DFT results

At the TASK level, AlGaAsN in P3m1 shows a density of states within about 0.2 eV of the Fermi level of 0.050 states/eV per atom.